First-principles data

Ca$_{2}$TiSiO$_{6}$ in P4/mmm, +0.5% uniaxial strain along [110] by DFT-PBEsol (remark: doubtful) → hole mass (harmonic mean over directions) 1.061 m_e